First-principles data

MgRh2Ga4 (P42/mnm, No. 136), point defect V(Rh)^0, supercell of 28 atoms by DFT (r2SCAN) => mean outward shift of the defect site's first shell of neighbours -0.016 Å, largest shift of a host atom 0.277 Å
Ta2CrRu (Fm-3m, No. 225), point defect Ru(Ta)^0, supercell of 32 atoms by DFT (r2SCAN) => mean outward shift of the defect site's first shell of neighbours 0.011 Å, largest shift of a host atom 0.057 Å
TiSnS2Se2 (Cm, No. 8), point defect S(Ti)^0, supercell of 36 atoms by DFT (r2SCAN) => mean outward shift of the defect site's first shell of neighbours 0.026 Å, largest shift of a host atom 0.240 Å
NbRhAu (I4mm, No. 107), point defect Rh(Au)^0, supercell of 27 atoms by DFT (r2SCAN) => mean outward shift of the defect site's first shell of neighbours -0.067 Å, largest shift of a host atom 0.146 Å
VMo2TaS8 (Imm2, No. 44), point defect Vac(S)^0 (site 3 of 4), supercell of 24 atoms by r2SCAN+D3(BJ) => mean outward shift of the defect site's first shell of neighbours -0.016 Å, largest shift of a host atom 0.051 Å
Ca2LaCu (P4mm), neutral Cu-on-La antisite, 32-atom cell by DFT (PBEsol) => mean outward shift of the defect site's first shell of neighbours -0.096 Å, largest shift of a host atom 0.335 Å
Ca3RhGa3Ge2 (P-62m, No. 189), point defect V(Ge)^0, supercell of 27 atoms by DFT (r2SCAN) => mean outward shift of the defect site's first shell of neighbours 0.001 Å, largest shift of a host atom 0.125 Å
TaWS4 (Pmmn, No. 59), point defect Ta(W)^0, supercell of 24 atoms by r2SCAN+D3(BJ) => mean outward shift of the defect site's first shell of neighbours 0.030 Å, largest shift of a host atom 0.046 Å